Computed values

| Formula | Case | Theory | Remark | Result |
|---|---|---|---|---|
| amorphous indium-zinc oxide (1:2 In:Zn) | O atom (of a hydroxyl; neighbours Zn at 2.00 Å (which has 4 O), In at 2.17 Å (6 O), In at 2.24 Å (6 O); H at 1.020 Å; 1.02 Å from the defect) at interstitial H (charge +1; as a hydroxyl; nearest metals Zn at 2.3 Å, Zn at 2.4 Å, In at 2.4 Å, Zn at 2.4 Å and In at 2.8 Å) | r²SCAN ΔSCF | a learned potential made the glass; without the cell's charged background, about 0.2 eV higher per unit of positive charge | core-level O 1s binding-energy shift (relative to its element's mean in the defect-free film) 1.23 eV |
| amorphous SiO2 with 4.1 OH per nm² | band of the antisymmetric Si-C stretch of CH3 bonded to Si (mixed with the skeletal bend at Si bonded to two C and two O; rock of CH3 bonded to Si; one mode per cell) at the reacting site after the step O-H* + O-SiMe2(NMe2)* → (O)2SiMe2* + HNMe2 (earlier: SiMe2(NMe2)2 binds at O-H and loses NMe2 as HNMe2), 1.5 nm² cell | rev-vdW-DF2 | one small patch, and a learned potential made the glass; the product may have lower forms | mean length of the stretching bonds 1.855 Å |
| H₃PO₄-mediated Si–O cleavage in the SiF₃-OAs(OH)₂ model of arsenic-doped oxide in aqueous solution | associative attack at 1 molar etchant, with 3 more water molecules included explicitly | PBE0-D3(BJ)/SMD//B3LYP-D4 | this method missed its lab check | Gibbs energy of the fourth transition state relative to the separated reactants (Si-O breaks, 25 °C) 44.6 kJ/mol; Gibbs energy of the product complex relative to the separated reactants (25 °C) 21.8 kJ/mol |
| the gas-phase dissociative ionization e⁻ + PI → P + I⁺ + 2 e⁻ | - | PBE0-D3(BJ)//ωB97X-D3(BJ) | not checked against measurements | thermochemical threshold energy at 0 K 12.70 eV |